Simulation summary

1. Ca2MnTaO6 [P21/m]: HSE06 computed minimum vertical gap between the valence and conduction bands 2.49 eV
2. GeSiTe3 [P21/c]: HSE06 computed minimum vertical gap between the valence and conduction bands 1.05 eV
3. Pd2Se3 [Pmmn, No. 59]: r2SCAN computed minimum vertical gap between the valence and conduction bands 0.60 eV
4. Pb2PtO4 [Pbam, No. 55]: r2SCANh computed minimum vertical gap between the valence and conduction bands 1.62 eV, theoretical density 9.69 g/cm^3, ΔE vs. competing phases -16 meV/atom
5. In2MoO6 [P42/mnm, No. 136]: HSE06 computed minimum vertical gap between the valence and conduction bands 2.40 eV, theoretical density 6.37 g/cm^3
6. La2TiO5 [Pnma]: HSE06 computed minimum vertical gap between the valence and conduction bands 5.26 eV
7. GeMoO4 [C2/m]: HSE06 computed minimum vertical gap between the valence and conduction bands 1.70 eV, theoretical density 6.38 g/cm^3
8. CdBe4Te5 [I-4m2, No. 119]: HSE06+D3 computed minimum vertical gap between the valence and conduction bands 2.33 eV, computed energy gap including spin-orbit interaction 2.05 eV, theoretical density 5.57 g/cm^3, ΔE vs. competing phases 37 meV/atom
9. K2Dy4Cu4S9 [C2/m, No. 12]: HSE06 (remark: 4f levels left out) computed minimum vertical gap between the valence and conduction bands 1.95 eV
10. Cd3Ti2O7 [Cmc21, No. 36]: HSE06 computed minimum vertical gap between the valence and conduction bands 3.61 eV, theoretical density 6.48 g/cm^3, ΔE vs. competing phases 43 meV/atom
11. ZnAlSbTe [Pmn21, No. 31]: HSE06 computed minimum vertical gap between the valence and conduction bands 2.22 eV
12. TmZnAsO [P4/nmm, No. 129]: HSE06 (remark: 4f levels left out) computed minimum vertical gap between the valence and conduction bands 1.76 eV, computed energy gap including spin-orbit interaction 1.64 eV